Calculated properties

Crystal & Space group & System & Theory & Remark & Result \\
\hline
α-cristobalite SiO$_2$(101) with a single-silanol surface concentration of 4.9 × 10¹⁴ cm⁻² & - & reaction O-W(NtBu)2(NMe2)* + H → O-W(NtBu)2* + HNMe2 (ligand's removal by a hydrogen atom; following O-H* + W(NtBu)2(NMe2)2 → O-W(NtBu)2(NMe2)* + HNMe2; the grafted W is bonded to one O of the surface), A$_{cell}$ = 1.63 nm² & r2SCAN+rVV10 & not checked against measurements; the surface has already gained unpaired spins & activation energy from the adsorbed state 0.50 eV \\
Si(OSiH$_3$)(SiH$_3$)$_2$-H cluster (model of silicon's native oxide) with its Si-H bond oxidized by H$_2$SO$_5$ in water & - & microsolvated by 3 additional waters, 1 M etchant with its components preassociated, oxidation in a single step & ωB97M-V/SMD//B3LYP-D4 & this method missed its lab check & Gibbs free energy barrier at 25 °C (largest rise from the reactants or any preceding minimum) 134.1 kJ/mol; log10(k$_{Eyring}$/s⁻¹) per bond at 25 °C with 1 mol/L pre-associated etchant -10.7 \\
amorphous InGaZnO$_4$ slab bearing 6.9 OH per square nanometer of surface & - & band of the Ga-O stretch of OH bonded to Ga (2 modes per cell) at the reacting site after the step O-GaMe2* + H2O → O-GaMe(OH)* + CH4 (earlier: GaMe3 binds at O-H and loses Me as CH4), 1.2 nm² per periodic cell & r2SCAN+rVV10 & such values missed their lab check in r2SCAN+rVV10; one small patch, and a learned potential made the glass; the product may have lower forms & min. harmonic freq. in the band 621 cm^-1; harmonic wavenumber of the highest mode in the band 632 cm^-1 \\
CHNC* → CH* + CN* on the Sc/Si-terminated ScSi(010) surface (lattice parameters c < a < b) & - & - & optB88-vdW//rev-vdW-DF2 & not checked against measurements & reaction energy for separately adsorbed reactants and products -1.13 eV \\
gas-phase conversion of Sn(CH$_3$O)$_3$(CH$_3$) to Sn(CH$_3$O)$_4$ via protonolysis by CH$_3$OH with release of CH$_4$ & - & - & transition-state theory with Eckart tunneling on PW6B95-D3(BJ)//ωB97X-D3(BJ) & the same calculation in ωB97M-V missed its lab check on rates & common logarithm of the high-pressure limiting rate coefficient in cm³ molecule⁻¹ s⁻¹ at 100 °C -31.6; common logarithm of the high-pressure limiting rate coefficient in cm³ molecule⁻¹ s⁻¹ at 200 °C -28.1; common logarithm of the high-pressure limiting rate coefficient in cm³ molecule⁻¹ s⁻¹ at 300 °C -25.7; common logarithm of the high-pressure limiting rate coefficient in cm³ molecule⁻¹ s⁻¹ at 400 °C -24.0 \\
c-silicon & - & nearest-neighbor $\mathrm{Te_{Si}}$–$\mathrm{Te_{Si}}$ pair, charge +1, spin 1/2, about C3v symmetry, nucleus: Si with 4 Si at 2.35 to 2.36 Å, 5.73 Å from the atom with the most spin, mean of 6 alike & hybrid DFT (HSE06) & probably depends on the cell's size; the isotropic part lacks core polarization & smallest-magnitude principal value of the ²⁹Si hyperfine tensor -17.7 MHz; ²⁹Si principal hyperfine coupling constant (intermediate in magnitude) -17.7 MHz; ²⁹Si A-tensor eigenvalue of greatest magnitude -18.7 MHz \\
hydroxyl-covered monoclinic HfO$_2$(001) with a bridging OH density of 7.6 × 10¹⁴ cm⁻² & - & surface Hf atom (bonded to 6 O, and to O of the adsorbate; 1.0 Å below the adsorbate-free surface's top heavy atom) beside the adsorbed product of the step O-H* + O-MoO2Cl* → (O)2MoO2* + HCl (earlier: MoO2Cl2 binds at O-H and loses Cl as HCl), surface coverage 0.95 nm⁻² & PBEsol ΔSCF on r2SCAN+rVV10 geometries & its lab check passed, but had no case like this; its calibration, in a metal, may not carry over; the product may have lower forms; less sure for a transition metal in a compound & binding energy E$_b$ of the hafnium 4f7/2 level with respect to the vacuum level of the surface without adsorbates (calibrated to one measured line) 20.99 eV \\
zinc-blende gallium(III) phosphide & F$\bar{4}$3m & Zn diffusing interstitially, path: the lowest for long-range travel, charge +2 & DFT (r2SCAN) & not checked against measurements & lowest principal component of the activation elastic dipole tensor, transition state minus the orientation average of the ground state (positive if the crystal expands) -1.9 eV; second-largest eigenvalue of the migration dipole tensor P$_{sad}$ − ⟨P$_{gs}$⟩, ground state averaged over its orientations, positive sign for dilation 0.5 eV; max. principal value of the migration dipole tensor, transition state minus orientational average of the ground state (> 0 for expansion) 0.5 eV \\
amorphous gallium zinc oxide with an atomic Ga:Zn ratio of 1:2 & - & Ga atom (bonded to 4 O; 3.47 Å from the defect) at an O vacancy with one H 4.0 Å away (charge -1; as H on metal; the missing O was bonded to 1 Ga and 2 Zn; the metals nearest to the vacant site are Zn at 1.4 Å, Zn at 1.7 Å, Ga at 2.1 Å, Ga at 3.1 Å and Zn at 3.2 Å) & DFT (r2SCAN) & not checked against measurements; a learned potential made the glass; metals trap two of the electrons, and in HSE06 such forms are almost never as stable as charge +1; without the cell's charged background, about 0.2 eV higher per unit of positive charge; with the core hole its sign may differ & initial-state gallium 1s core-electron binding energy minus its mean value in the film without defects 0.44 eV; initial-state Ga 1s core-level shift (CLS) from the same atom's binding energy in the pristine structure 0.04 eV \\
β-Si3N4(0001) with 6.0 NH2 and 6.0 NH per nm² & - & N atom (in C8H21N3Ta; bonded to C and Ta) of the adsorbed product of the step N-Ta(NtBu)(NEt2)2* + NH3 → N-Ta(NtBu)(NH2)(NEt2)* + HNEt2 (earlier: Ta(NtBu)(NEt2)3 binds at N-H and loses NEt2 as HNEt2), coverage 0.67 per nm² & r2SCAN on r2SCAN+rVV10 geometries & the product may have lower forms & N Bader charge (ground state) -1.31 e; final-state Bader charge of N, including the core-hole charge -1.15 e; gain in QTAIM electron population of the adsorbate due to the core hole (exaggerates the charge transfer) 0.19 \\
wurtzite aluminum nitride & P6$_3$mc & nearest-neighbor $\mathrm{Hf_{Al}}$–$\mathrm{Vac_{N}}$ pair, charge -1, spin 1/2, about C1 symmetry, nucleus: N with 4 Al at 1.87 to 1.96 Å, 3.53 Å from the atom with the most spin, mean of 2 alike & r2SCAN on HSE06 geometries & - & ¹⁴N quadrupole coupling constant e²qQ/h -0.23 MHz; Voronoi spin population of the atom 0.063 electrons \\
amorphous indium gallium oxide with an atomic In:Ga ratio of 1:5 & - & Ga atom (bonded to 5 O; 3.88 Å from the defect) (the higher in coupling of 2 such) at an O vacancy (charge 0; the missing O was bonded to 3 Ga; nearest metals Ga at 1.4 Å, Ga at 1.6 Å, Ga at 2.8 Å, Ga at 3.2 Å and Ga at 3.4 Å) & DFT (r2SCAN) & such values missed their lab check; a learned potential made the glass & C_Q (e²qQ/h) of ⁷¹Ga 15.3 MHz; quadrupole asymmetry parameter η 0.87 \\
the aqueous oxidation of the Ge-Si bond of Ge(SiH3)F2-SiH3 (a cluster model of SiGe) by HO2⁻ & - & 3 further explicit waters, etchant at 1 mol/L, multistep oxidation & ωB97M-V/SMD//B3LYP-D4 & this method missed its lab check; rough, as its top isn't a saddle; ωB97M-V's barriers for Ge and SiGe are far above those from measured etch rates & Gibbs energy of activation at 25 °C taken as the largest increase from the reactants or any preceding minimum on or off the reaction path 54.2 kJ/mol; common logarithm of the transition-state theory (TST) rate per bond per second in 1 molar etchant at 25 °C 3.3 \\
amorphous ZrSiO$_4$ network & - & one H2 molecule, at one cell's bottleneck, in a ring of 3 Zr, 2 Si and 5 O atoms, centred 1.6 Å from the nearest atom of the undisturbed glass, closest contact H to O 1.98 Å & transition-state theory on r2SCAN+rVV10 & not checked against measurements; a learned potential made the glass; bonds of the glass change; uncertain by an order of magnitude or more; a real film may be far more permeable & log10 of that cell's dilute-gas permeability in mol/(m s Pa) at 25 °C -30.9; log10 of that cell's dilute-gas permeability in mol/(m s Pa) at 200 °C -24.3; log10 of that cell's dilute-gas permeability in mol/(m s Pa) at 400 °C -20.9; log10 of that cell's dilute-gas permeability in mol/(m s Pa) at 900 °C -17.5 \\
cubic cobalt disilicide & Fm$\bar{3}$m & $\mathrm{Ca_{Si}}$ defect & DFT (r2SCAN) & - & q$_{Bader}$(Ca) 1.14 e; Ca site moment, m(Ca) 0 μB; V$_{rel}$ 14.5 Å3; closest Ca-Co contact 2.46 Å; closest Ca-Si contact 2.79 Å \\
SiH$_3$Cl* ⟶ SiH$_2$Cl* + H* on a 17.7 nm⁻² Pt-precovered, Si-terminated PtSi(011) surface (b < a < c) & - & slab cell with a surface area of 1.58 nm² & optB88-vdW//rev-vdW-DF2 & the same calculation in rev-vdW-DF2 missed its lab check on clean surfaces' barriers; an adsorbed state may be short-lived; it may split as it lands; the path may rise further; only an estimate, as no saddle converged; further bonds break past the saddle; the top lies below the separated reactants or products & energy barrier for the surface reaction from the adsorbed initial state -0.03 eV \\
short-circuited Mo(110)/Pca2_1-HfO$_2$(001)/Mo(110) heterostructure & - & 8 cation planes thick, bcc Mo strained to fit the film, abrupt single-domain model, polarization counted from cubic fluorite, with 1 O added for each outermost cation at its top interface, polarized away from the top interface & LDA on r2SCAN+rVV10 geometries & not checked against measurements & out-of-plane electric field E$_{film}$ (negative if opposed to the polarization P) 0.2 MV/cm \\
CoCp2 adsorbed on Si0.5Ge0.5(100), with OH on each dimer's Si and H on its Ge, on alternate sides of the row & - & coverage 0.82 × 10¹⁴ cm⁻², molecular state & r2SCAN+rVV10 & one random arrangement of the alloy & nearest nonbonded approach of adsorbate Co to surface H 2.65 Å; largest change in Co-C bond length on adsorption 0.045 Å; largest change in C-C bond length on adsorption 0.026 Å \\
CH$_3$O on Rh(111) with 11.9 preadsorbed O atoms per nm² & - & slab cell with a surface area of 1.01 nm² & optB88-vdW//rev-vdW-DF2 & the same calculation in rev-vdW-DF2 missed its lab check on clean surfaces & energy of formation from CH$_4$(g), H$_2$O(g) and H$_2$(g) 1.54 eV; change in adsorption energy relative to the clean surface (positive = weaker binding) 0.78 eV \\
amorphous SiOₓ with x = 1.75 (modelled as Si40O70) & - & reaction Si-O + H2 → Si-H + H-O of one molecule with one Si-O bond, at one 1.62 Å bond picked as typical, with the attacked Si bonded to 4 O, and the leaving O to 2 Si at an angle of 125° to the bond & r2SCAN on r2SCAN+rVV10 geometries & barely checked against measurements; the glass is a bond-switching model; probably about 0.2 eV too low, to judge by coupled cluster on molecules & transition-state energy relative to the gas-phase molecule and pristine glass 2.73 eV; activation energy relative to the molecule's lowest-energy state next to the bond 2.23 eV \\
gaseous RhOF2 & - & name: difluorooxorhodium & G0W0@ωB97X-D3(BJ)//ωB97X-D3(BJ) & not checked against measurements & binding energy of occupied level 1, counted from the highest, with levels of like energy grouped 11.5 eV; binding energy of occupied level 2, counted from the highest, with levels of like energy grouped 11.6 eV; binding energy of occupied level 3, counted from the highest, with levels of like energy grouped 11.8 eV; binding energy of occupied level 4, counted from the highest, with levels of like energy grouped 12.0 eV; binding energy of occupied level 5, counted from the highest, with levels of like energy grouped 14.4 eV; binding energy of occupied level 6, counted from the highest, with levels of like energy grouped 14.8 eV \\
amorphous mixed oxide of indium, gallium and zinc in the atomic proportions 5:1:6 & - & O atom (bonded to 1 In and 3 Zn; 3.14 Å from the defect) at interstitial H (charge -1; as H on metal; nearest metals Zn at 1.6 Å, Zn at 1.9 Å, In at 2.0 Å, Zn at 2.2 Å and In at 3.4 Å) & DFT (r2SCAN) & such values missed their lab check; a learned potential made the glass; usually not the lowest form at this charge; the sign means little, as η is near 1 & ¹⁷O C_Q -1.86 MHz; quadrupole asymmetry parameter η 0.92 \\
LaCl3(10-10) & - & top La atom (originally bonded to 8 Cl) carrying 1 Me2amd (the surface has 1 Cl fewer; Me2amd = N,N'-dimethylacetamidinate), 1.96 nm² cell & r2SCAN+rVV10 & - & Bader charge of the La atom 2.13 e; Q$_{Bader}$(ligands, total) -0.59 e; displacement of the La atom away from the surface 0.16 Å; minimum bond length of the La atom to the surface 2.94 Å; N$_b$(La–surface), remaining 7 \\
interstitial O near the interface of Al2O3 on cation-terminated In0.5Ga0.5As(001) & - & 6.0 Å into the In0.5Ga0.5As from interface 2, the lower cation-terminated (001) face of In0.5Ga0.5As against Al2O3, bonded to 1 As + 1 Ga + 1 In at charge +2, bonded to 2 Ga + 2 In at charge -2 & hybrid DFT (HSE06) & one site in one model; a metastable level; its depth differs with its charge; this method missed its lab check & thermodynamic charge transition level ε(+2/+1) referenced to the In$_{0.5}$Ga$_{0.5}$As valence band maximum 0.27 eV; (+2/+1) charge transition level below the CBM of In$_{0.5}$Ga$_{0.5}$As 0.25 eV; +2/+1 trap level above the valence band edge of amorphous Al$_2$O$_3$ 2.17 eV; separation between the amorphous Al$_2$O$_3$ conduction-band edge and the +2/+1 trap level, E$_C$ − E$_t$ 3.27 eV \\